DFT results

formula; symmetry; theory; mean electronic permittivity; experiment
tetragonal Cu2AgPSe4; I-42m, tetragonal; r2SCAN; 11.53; -
ZnIn2S4; R3m; r2SCAN+rVV10 and r2SCAN; 6.87; ZnIn2S4 (phase not stated): electronic permittivity = 6 (in the basal plane, 300 K, uniaxial (non-spinel) modification, infrared)